Calculated properties

Q: What does r²SCAN+rVV10 give for interstitial Pt in cristobalite-like GeSe2 [I-42d]?
A: The shortest Pt–Se bond length, q = +2 is 2.44 Å, the shortest Pt–Se bond length, q = +1 is 2.47 Å, the shortest Pt–Se bond length, q = 0 is 2.38 Å and the shortest Pt–Ge bond length, q = -2 is 2.40 Å.

Q: What does r²SCAN+rVV10 give for a Pt_As center in alpha-As2Se3 (4e site, 3-fold Se coordination, ⟨d⟩ = 2.42 Å)?
A: The shortest Pt–Se bond length, q = +1 is 2.45 Å, the distance of the Pt atom from the lattice site, charge +1 is 0.55 Å, the shortest Pt–Se bond length, q = 0 is 2.46 Å, the distance of the Pt atom from the lattice site, charge 0 is 0.52 Å, the shortest Pt–Se bond length, q = -1 is 2.44 Å and the distance of the Pt atom from the lattice site, charge -1 is 0.54 Å.